{"formula": "LaB₃O₆", "sg": "C2", "xc": "hybrid DFT (HSE06)", "computed energy band gap [eV]": 6.8}
{"formula": "SnGeSeTe", "sg": "Pmm2", "case": "+1.5% biaxial strain in the (001) plane", "xc": "DFT-PBEsol", "lattice parameter a [Å]": 4.215, "unit-cell edge length b [Å]": 5.999, "cell length c [Å]": 4.405, "density ρ [g cm⁻³]": 5.932, "avg. NN distance rNN [Å]": 2.837, "distance from tellurium to the closest atom in its first coordination shell [Å]": 2.997}
{"formula": "TiSSe", "case": "2D slab", "xc": "DFT-PBEsol", "computed energy band gap [eV]": 0.4}
{"formula": "Ga₂AlN₂As", "sg": "P3m1", "xc": "DFT (LDA)", "computed energy band gap [eV]": 0.0}
{"formula": "YAlGa₂N₄", "sg": "Cm", "xc": "DFT-PBE", "remark": "doubtful", "directionally averaged hole effective mass (harmonic mean) [m0]": 0.846}
{"formula": "Pb₆S₅Se", "sg": "P3̄m1", "case": "+1.5% biaxial strain parallel to (0001)", "xc": "DFT-PBE", "cell volume per atom [Å^3/atom]": 28}
{"formula": "ordered Sn₀.₁₂₅Ge₀.₁₂₅Si₀.₇₅", "sg": "R3m", "xc": "hybrid DFT (HSE06)", "computed minimum direct energy gap [eV]": 0.839}
{"formula": "GdYGe₂", "sg": "Amm2", "case": "+1% biaxial strain parallel to (100)", "xc": "DFT-PBEsol", "N(E) within ~0.2 eV of EF [states/eV per atom]": 0.565, "average Fermi velocity [10⁵ m/s]": 4.024, "near-EF spin polarization [%]": -12.85, "largest single-site spin moment (m_max) [μB]": 6.997, "E(ε) − E(0) [meV atom⁻¹]": 2.381, "mean in-plane stress σ∥ (positive = tensile) [GPa]": 1.726}
{"formula": "Ge3Si7", "sg": "Imm2", "case": "-1.6% biaxial strain in the (001) plane", "xc": "GFN1-xTB (tight binding)", "remark": "doubtful: the gap is so narrow that the bands may be inverted", "directionally averaged hole effective mass (harmonic mean) [m0]": 0.221}
{"formula": "LaBiAl₂O₆", "sg": "I4̄2m", "xc": "HSE06@PBE", "computed minimum direct energy gap [eV]": 4.071}
{"formula": "HfSTe", "sg": "P6₃mc", "xc": "DFT (LDA)", "formation energy per atom [eV/atom]": -1.2}
{"formula": "ordered KCl₀.₅Br₀.₅", "sg": "R3̄m", "case": "[112̄0] axis strained uniaxially by +1.5%", "xc": "HSE06@PBE", "computed energy band gap [eV]": 5.6}